First-principles data

tetragonal Sn$_{3}$Si (P-4m2, tetragonal) was studied in DFT (PBE), where its computed band gap equals 0.0 eV.
Within DFT-LDA, a neutral H interstitial in Hf2ZrTiO8 (I-4) (24-atom cell, from the pure elements) (remark: doubtful: it includes the strain energy of another functional's geometry) is found to have a defect formation energy of 1.6 eV.